Calculated properties

r2SCAN+D3(BJ) predicts that NaLiCuPS₄ (space group I4̄, No. 82) (-0.8% isotropic strain within the (001) plane) (remark: without LO-TO splitting) has a top zone-centre optical mode of 533 1/cm.